Within PET-OMAD-S (machine-learned potential), MoZrCN [P4/mmm] is found to have a Hill-averaged shear modulus GH of 137.6 GPa, a Young's modulus (Voigt–Reuss–Hill average) of 349.6 GPa, a C11 of 504.6 GPa, a C12 of 234.4 GPa, a C13 of 95.55 GPa and a C33 of 454.3 GPa. Within DFT (PBEsol), SrHfCu10 [P6/mmm] is found to have a Hill-averaged shear modulus GH of 46.38 GPa, a Young's modulus (Voigt–Reuss–Hill average) of 123.7 GPa, a C11 of 178.7 GPa, a C12 of 91.64 GPa, a C13 of 91.87 GPa and a C33 of 213.1 GPa. In2GaN3 [P3m1] was studied in DFT (PBEsol), where its Hill-averaged shear modulus GH equals 60.91 GPa, its Young's modulus (Voigt–Reuss–Hill average) equals 160.5 GPa, its C11 equals 240.6 GPa, its C12 equals 100.1 GPa, its C13 equals 86.97 GPa and its C33 equals 293.7 GPa. In the lab, Bi (R-3m) shows a shear modulus of 12 GPa, a Young's modulus of 31.87 GPa (cast, specific gravity 9.78), a C11 of 63.5 GPa (trigonal, single crystal, 293 K, ultrasonic), a C12 of 24.9 GPa (trigonal, single crystal, 298 K, adiabatic), a C13 of 24.5 GPa (301 K) and a C33 of 38.2 GPa (single crystal, 295 K). rhombohedral Bi [R-3m] was studied in PET-OMat-S (machine-learned potential), where its Hill-averaged shear modulus GH equals 11.02 GPa, its Young's modulus (Voigt–Reuss–Hill average) equals 29.18 GPa, its C11 equals 54.23 GPa, its C12 equals 21.13 GPa, its C13 equals 15.76 GPa and its C33 equals 39.32 GPa. Ta4CrC5 [R-3m] was studied in PET-OMat-S (machine-learned potential), where its Hill-averaged shear modulus GH equals 173.4 GPa, its Young's modulus (Voigt–Reuss–Hill average) equals 430.6 GPa, its C11 equals 515.4 GPa, its C12 equals 165.4 GPa, its C13 equals 180.0 GPa and its C33 equals 428.4 GPa. ScLuF6 [P2/m] was studied in DFT (PBEsol), where its Hill-averaged shear modulus GH equals 43.96 GPa, its Young's modulus (Voigt–Reuss–Hill average) equals 114.8 GPa, its Poisson's ratio (Voigt–Reuss–Hill average) equals 0.306, its aggregate compressional wave velocity VP equals 5.393 km s⁻¹, its polycrystalline transverse sound velocity equals 2.853 km s⁻¹ and its θD from elastic constants equals 405.5 K. Within DFT (PBEsol), CdHg4ZnTe6 [Cm] (remark: doubtful) is found to have a Hill-averaged shear modulus GH of 13.73 GPa, a Young's modulus (Voigt–Reuss–Hill average) of 37.22 GPa, a Poisson's ratio (Voigt–Reuss–Hill average) of 0.356, an aggregate compressional wave velocity VP of 2.903 km s⁻¹, a polycrystalline transverse sound velocity of 1.374 km s⁻¹ and a θD from elastic constants of 143.2 K. Within r2SCAN+D3(BJ), Cd2SSe [P-4m2] is found to have a Hill-averaged shear modulus GH of 15.61 GPa, a Young's modulus (Voigt–Reuss–Hill average) of 43.03 GPa, a C11 of 86.15 GPa, a C12 of 38.05 GPa and a C13 of 53.28 GPa. MgCd2HgSe4 [Pmm2] was studied in DFT (PBE), where its Hill-averaged shear modulus GH equals 14.97 GPa, its Young's modulus (Voigt–Reuss–Hill average) equals 40.38 GPa, its Poisson's ratio (Voigt–Reuss–Hill average) equals 0.348, its aggregate compressional wave velocity VP equals 3.443 km s⁻¹ and its polycrystalline transverse sound velocity equals 1.661 km s⁻¹. Within MACE-MPA-0+D3(BJ) (machine-learned potential), Sb2SSeTe [R3m] is found to have a Hill-averaged shear modulus GH of 18.70 GPa, a Young's modulus (Voigt–Reuss–Hill average) of 49.16 GPa, a C11 of 75.20 GPa, a C12 of 30.03 GPa, a C13 of 34.13 GPa and a C33 of 54.60 GPa. Cd6SeTe5 [P2/m] was studied in PET-OMAD-S (machine-learned potential), where its Hill-averaged shear modulus GH equals 22.85 GPa, its Young's modulus (Voigt–Reuss–Hill average) equals 60.20 GPa, its Poisson's ratio (Voigt–Reuss–Hill average) equals 0.317, its aggregate compressional wave velocity VP equals 3.410 km s⁻¹, its polycrystalline transverse sound velocity equals 1.764 km s⁻¹ and its θD from elastic constants equals 197.9 K. Within PET-OMat-S (machine-learned potential), TiTa2NbO8 [Cmm2] is found to have a Hill-averaged shear modulus GH of 87.77 GPa, a Young's modulus (Voigt–Reuss–Hill average) of 233.6 GPa, a Poisson's ratio (Voigt–Reuss–Hill average) of 0.331, an aggregate compressional wave velocity VP of 6.853 km s⁻¹, a polycrystalline transverse sound velocity of 3.446 km s⁻¹ and a θD from elastic constants of 505.3 K. Experimentally, Pd (Fm-3m) has a shear modulus of 48.1 GPa (293 K), a Young's modulus of 112 GPa (fcc, 298 K), a C11 of 224 GPa (fcc), a C12 of 177.1 GPa (single crystal, 293 K, ultrasonic), a C44 of 71.7 GPa (single crystal, 300 K, adiabatic) and a Poisson's ratio of 0.39 (fcc). Pd [Fm-3m] was studied in MEAM (force field), where its Hill-averaged shear modulus GH equals 49.75 GPa, its Young's modulus (Voigt–Reuss–Hill average) equals 137.6 GPa, its C11 equals 234.7 GPa, its C12 equals 176.8 GPa, its C44 equals 71.52 GPa and its Poisson's ratio (Voigt–Reuss–Hill average) equals 0.383. 1T-ZrSe2 was studied in DFT-LDA, where its Hill-averaged shear modulus GH equals 27.24 GPa, its Young's modulus (Voigt–Reuss–Hill average) equals 66.47 GPa, its C11 equals 119.2 GPa, its C12 equals 23.30 GPa, its C13 equals 11.00 GPa and its C33 equals 55.28 GPa. Sc4AlN5 [R-3m] was studied in DFT (PBE), where its Hill-averaged shear modulus GH equals 145.7 GPa, its Young's modulus (Voigt–Reuss–Hill average) equals 353.6 GPa, its C11 equals 412.3 GPa, its C12 equals 115.2 GPa and its C13 equals 88.06 GPa. Within r2SCAN meta-GGA, Ca3VSe4 [Pm-3m] is found to have a Hill-averaged shear modulus GH of 38.69 GPa, a Young's modulus (Voigt–Reuss–Hill average) of 94.42 GPa, a maximum atom-resolved spin moment of 2.730 μB, a Poisson's ratio (Voigt–Reuss–Hill average) of 0.220, an aggregate compressional wave velocity VP of 5.099 km s⁻¹ and a polycrystalline transverse sound velocity of 3.054 km s⁻¹. Within MACE-MPA-0 (machine-learned potential), Hg3ZnS2Se2 [Cm] is found to have a Hill-averaged shear modulus GH of 15.56 GPa, a Young's modulus (Voigt–Reuss–Hill average) of 42.02 GPa, a Poisson's ratio (Voigt–Reuss–Hill average) of 0.351, an aggregate compressional wave velocity VP of 3.154 km s⁻¹, a polycrystalline transverse sound velocity of 1.513 km s⁻¹ and a θD from elastic constants of 168.5 K. Within PET-OMat-S (machine-learned potential), FePd3 [Pmmm] is found to have a Hill-averaged shear modulus GH of 54.54 GPa, a Young's modulus (Voigt–Reuss–Hill average) of 143.9 GPa, a Poisson's ratio (Voigt–Reuss–Hill average) of 0.320, an aggregate compressional wave velocity VP of 4.400 km s⁻¹, a polycrystalline transverse sound velocity of 2.265 km s⁻¹ and a θD from elastic constants of 308.6 K. Within rigid-ion Morse (force field), Zn2SnSiO6 [P21/c] is found to have a Hill-averaged shear modulus GH of 98.83 GPa, a Young's modulus (Voigt–Reuss–Hill average) of 254.0 GPa, a Poisson's ratio (Voigt–Reuss–Hill average) of 0.285, an aggregate compressional wave velocity VP of 7.169 km s⁻¹, a polycrystalline transverse sound velocity of 3.931 km s⁻¹ and a θD from elastic constants of 611.8 K. SrGeMoO6 [P312] was studied in PET-MAD-S 1.6 (machine-learned potential), where its Hill-averaged shear modulus GH equals 44.02 GPa, its Young's modulus (Voigt–Reuss–Hill average) equals 116.5 GPa, its C11 equals 239.6 GPa, its C12 equals 124.1 GPa, its C13 equals 59.69 GPa and its C33 equals 118.2 GPa. As measured, CdS (hexagonal, P63mc) has a shear modulus of 15 GPa (polycrystal, 293 K) and a Young's modulus of 42 GPa (293 K, polycrystal average from single-crystal data). Within DFT (PBE), CdS [P63mc] is found to have a Hill-averaged shear modulus GH of 17.49 GPa, a Young's modulus (Voigt–Reuss–Hill average) of 47.29 GPa, a C11 of 78.55 GPa, a C12 of 45.02 GPa and a C13 of 36.55 GPa. Within DFT (PBEsol), YGa4N5 [C2/m] is found to have a Hill-averaged shear modulus GH of 101.2 GPa, a Young's modulus (Voigt–Reuss–Hill average) of 257.4 GPa, a Poisson's ratio (Voigt–Reuss–Hill average) of 0.272, an aggregate compressional wave velocity VP of 6.827 km s⁻¹ and a polycrystalline transverse sound velocity of 3.819 km s⁻¹. Within PET-OMat-S+D3(BJ) (machine-learned potential), Hf3Si3N8 [R3] is found to have a Hill-averaged shear modulus GH of 81.26 GPa, a Young's modulus (Voigt–Reuss–Hill average) of 207.4 GPa, a C11 of 238.2 GPa, a C12 of 93.42 GPa, a C13 of 94.88 GPa and a C33 of 371.4 GPa. Hf2Nb2CN3 [Pm] was studied in PET-OMat-S (machine-learned potential), where its Hill-averaged shear modulus GH equals 146.8 GPa, its Young's modulus (Voigt–Reuss–Hill average) equals 369.5 GPa, its Poisson's ratio (Voigt–Reuss–Hill average) equals 0.258, its aggregate compressional wave velocity VP equals 6.484 km s⁻¹, its polycrystalline transverse sound velocity equals 3.703 km s⁻¹ and its θD from elastic constants equals 541.7 K. Within Stillinger-Weber (force field), CdHg7S6Te2 [P3m1] is found to have a Hill-averaged shear modulus GH of 20.61 GPa, a Young's modulus (Voigt–Reuss–Hill average) of 55.38 GPa, a C11 of 85.00 GPa, a C12 of 45.39 GPa, a C13 of 43.46 GPa and a C33 of 96.02 GPa. Within PET-OMat-S (machine-learned potential), Ni2ZnTi [Fm-3m] is found to have a Hill-averaged shear modulus GH of 41.27 GPa, a Young's modulus (Voigt–Reuss–Hill average) of 113.9 GPa, a C11 of 173.1 GPa, a C12 of 149.8 GPa, a C44 of 89.15 GPa and a Poisson's ratio (Voigt–Reuss–Hill average) of 0.380. Experiment gives Al (Fm-3m) a shear modulus of 27 GPa (99.5% pure), a Young's modulus of 68.9 GPa (fcc, 298 K), a C11 of 107 GPa (cubic, single crystal, 298 K), a C12 of 61.3 GPa (cubic, single crystal, 298 K) and a C44 of 28.2 GPa (fcc, 298 K). face-centered cubic Al was studied in PET-OMAD-S (machine-learned potential), where its Hill-averaged shear modulus GH equals 37.25 GPa, its Young's modulus (Voigt–Reuss–Hill average) equals 96.99 GPa, its C11 equals 122.0 GPa, its C12 equals 61.32 GPa and its C44 equals 42.71 GPa. CoAgCu2Al6 [P3m1] was studied in SevenNet-l3i5 (machine-learned potential), where its Hill-averaged shear modulus GH equals 34.07 GPa, its Young's modulus (Voigt–Reuss–Hill average) equals 92.33 GPa, its C11 equals 163.9 GPa, its C12 equals 95.47 GPa, its C13 equals 75.42 GPa and its C33 equals 141.3 GPa. Within EAM (force field), TaMoCo4 [F-43m] is found to have a Hill-averaged shear modulus GH of 71.13 GPa, a Young's modulus (Voigt–Reuss–Hill average) of 188.7 GPa, a C11 of 254.6 GPa, a C12 of 145.0 GPa, a C44 of 84.67 GPa and a Poisson's ratio (Voigt–Reuss–Hill average) of 0.327. Measurements on ScAlO3 (Pnma) find a longitudinal speed of sound of 9.25 km/s (polycrystal, bulk density 4.15 g/cm3) and a transverse speed of sound of 4.86 km/s (polycrystal, bulk density 4.15 g/cm3). Measurements on ScAlO3 (perovskite, Pnma) find a shear modulus of 140 GPa (isotropic aggregate). ScAlO3 [P4/mbm] was studied in rigid-ion Morse (force field), where its Hill-averaged shear modulus GH equals 114.6 GPa, its Young's modulus (Voigt–Reuss–Hill average) equals 286.1 GPa, its total-energy difference E − E_R-3c equals 93.11 meV per atom, its Poisson's ratio (Voigt–Reuss–Hill average) equals 0.248, its aggregate compressional wave velocity VP equals 9.200 km s⁻¹ and its polycrystalline transverse sound velocity equals 5.326 km s⁻¹. GaAlBN3 [P3m1] was studied in MACE-MPA-0 (machine-learned potential), where its Hill-averaged shear modulus GH equals 57.17 GPa, its Young's modulus (Voigt–Reuss–Hill average) equals 156.5 GPa, its C11 equals 255.8 GPa, its C12 equals 216.6 GPa, its C13 equals 94.60 GPa and its C33 equals 471.0 GPa. In the lab, CdSe (F-43m) shows a Young's modulus of 53 GPa (film, on GaSb (211)B substrate, nanoindentation). In the lab, CdSe (P63mc) shows a shear modulus of 15.3 GPa. zinc-blende CdSe [F-43m] was studied in LAK, where its Hill-averaged shear modulus GH equals 17.54 GPa, its Young's modulus (Voigt–Reuss–Hill average) equals 45.96 GPa, its C11 equals 52.71 GPa, its C12 equals 34.24 GPa and its C44 equals 26.91 GPa.